First-principles data

PET-OMat-S (machine-learned potential) run on Ti2IrGe2 [P4/mnc], (100) surface, 12.8 Å film finished: surface energy = 1.40 J/m²
r2SCAN+D3(BJ)+SOC run on Nb2CSi [P63/mmc], (11-20) facet, 8.0-Å-thick slab finished: work function = 3.94 eV